First-principles data

## aluminum (Fm-3m), suspended (111)-oriented film, 1.84 nm in thickness,, 8-layer slab at 300 K, current in the [1-21] direction
r2SCAN meta-GGA results
remark: not checked against measurements
CRTA conductivity divided by the bulk value at identical τ: 0.714